Compound & Space group & Method & Volume per atom [Å^3/atom] \\
\hline
Hf4FeAl2O & P-3m1 & SevenNet-0 (machine-learned potential) & 17.2 \\